With r2SCAN, we obtain for monoclinic Cd1 Mg2 S3 Se1 Zn1 in Cm (biaxial ε∥ = -1.2%, (001) plane) a first-shell S bond distance (max.) of 2.542 Å and a strain perpendicular to the (001) plane of 1.647 %. With PBE+D3(BJ), we obtain for monoclinic S4 Sn1 Zr1 in P2/m (under uniaxial strain of +1% in the [001] direction) a first-shell S bond distance (max.) of 2.649 Å and a mean strain normal to the load axis of -0.262 %. Calculations on monoclinic S1 Se7 Sn2 Zr2 in Cm (biaxial ε∥ = -3%, (100) plane) with PBE+D3(BJ) yield a first-shell S bond distance (max.) of 2.745 Å and a strain perpendicular to the (100) plane of 3.387 %. Calculations on Li3V3S5Se in Cm (+0.75% biaxial strain in the (001) plane) with PBEsol yield a first-shell S bond distance (max.) of 2.661 Å and a strain perpendicular to the (001) plane of -0.657 %. With PBE+D3(BJ), we obtain for monoclinic S8 Sn3 Zr1 in C2/m (under uniaxial strain of +1% in the [010] direction) a first-shell S bond distance (max.) of 2.622 Å and a mean strain normal to the load axis of -0.266 %. Calculations on monoclinic S2 Sn1 Zn1 in Pm with rev-vdW-DF2 yield a first-shell S bond distance (max.) of 2.296 Å. With PBE+D3(BJ), we obtain for orthorhombic Mo2 Nb1 Re1 S8 in Imm2 a first-shell S bond distance (max.) of 2.446 Å. Calculations on VFeS2F2 in Pmm2 (at 8 GPa) with rev-vdW-DF2 yield a first-shell S bond distance (max.) of 2.298 Å and a volume change of -13.09 %. With PBE+D3(BJ), we obtain for TiSnS2Se2 in C2/m (+1% uniaxial strain along [010]) a first-shell S bond distance (max.) of 2.621 Å and a mean strain normal to the load axis of -0.366 %. Calculations on Sn4S3Se in Cmmm with PBEsol yield a first-shell S bond distance (max.) of 2.898 Å. Calculations on Sn4S3Se5 in Cm (-4.5% biaxial strain in the (010) plane) with rev-vdW-DF2 yield a first-shell S bond distance (max.) of 2.657 Å and a strain perpendicular to the (010) plane of 2.660 %. With PBEsol, we obtain for orthorhombic Be1 S2 in Cccm (biaxial ε∥ = +1.5%, (001) plane) a first-shell S bond distance (max.) of 2.114 Å and a strain perpendicular to the (001) plane of -1.029 %.